Calculated properties

* antifluorite potassium hexachloroplatinate(IV) (Fm-3m): HSE06@PBE calculated band gap E$_g$ 3.1 eV
* O4 Si1 Sn1 (I-4): PBE0@PBE calculated band gap E$_g$ 5.7 eV
* Mg1 Sn1 Te2 (P4/mmm): hybrid DFT (HSE06) calculated band gap E$_g$ 0.0 eV
* S1 Se3 W2 (Pmn2$_1$), applied [100]–[010] shear of +1.8%: r2SCAN+D3(BJ) calculated band gap E$_g$ 1.1 eV
* MgCdS2 (P3m1): DFT (LDA) calculated band gap E$_g$ 1.7 eV
* Fe3 Mo5 Zr4 (C2/m), under uniaxial strain of +2% in the [010] direction, other dimensions fixed: DFT-PBE calculated band gap E$_g$ 0.0 eV
* Nb1 V1 (Cmmm), applied [100]–[001] shear of +0.75%: DFT-PBEsol calculated band gap E$_g$ 0.0 eV
* monoclinic Ag$_3$VO$_4$: hybrid DFT (HSE06) calculated band gap E$_g$ 2.2 eV
* orthorhombic LaTaO$_4$, -2.4% (001) biaxial strain: WC calculated band gap E$_g$ 3.7 eV
* In4SbP3 (P-43m), +4.5% biaxial strain in the (001) plane: DFT-PBEsol calculated band gap E$_g$ 0.0 eV
* Sc2Ge2Te5 (P-3m1): GW (G0W0@PBE) calculated band gap E$_g$ 1.0 eV
* Al5Sb4As (I-4): HSE06@PBE calculated band gap E$_g$ 1.8 eV
* Rb2SnO2 (P212121), -1% biaxial strain in the (001) plane: PBE0@PBE calculated band gap E$_g$ 3.8 eV
* O1 Se1 W1 (P-6m2), under uniaxial strain of -4.5% in the [0001] direction, other dimensions fixed: hybrid DFT (HSE06) (remark: doubtful: the step to a band edge, which was taken from another method's bands, may not hold here) calculated band gap E$_g$ 0.0 eV
* C2 N2 Nb3 Ti1 (P3m1), +1% biaxial (0001) strain at constant perpendicular cell length: DFT (r2SCAN) calculated band gap E$_g$ 0.0 eV
* Au: r2SCAN+rVV10 calculated band gap E$_g$ 0.0 eV; vs observed: band gap = 0 eV (a metal, no gap)
* Cr1 Fe1 La2 O6 (P4/mmm): vdW-DF-cx (remark: not the ground state) calculated band gap E$_g$ 0.0 eV
* Ca2FeH6 (Fm-3m): DFT (r2SCAN) calculated band gap E$_g$ 1.8 eV
* Zr6AlSb (C2/m), +1% biaxial strain in the (001) plane: DFT-PBE calculated band gap E$_g$ 0.0 eV
* NiCuIn (P3m1), at 5 GPa: DFT (r2SCAN) calculated band gap E$_g$ 0.0 eV
* ZnSiN2 (P3m1), at 6 GPa: GW (G0W0@PBEsol) calculated band gap E$_g$ 2.0 eV
* CrS2 (P-3m1): hybrid DFT (HSE06) calculated band gap E$_g$ 0.0 eV
* h-BN (P63/mmc), -1% biaxial strain in the (0001) plane: DFT (LDA) calculated band gap E$_g$ 3.4 eV; vs observed: unstrained BN (hexagonal (α-BN), P63/mmc): band gap = 6.0 eV (approximate)
* Ge2Ga2Te5 (P-3m1): r2SCAN+rVV10 calculated band gap E$_g$ 0.0 eV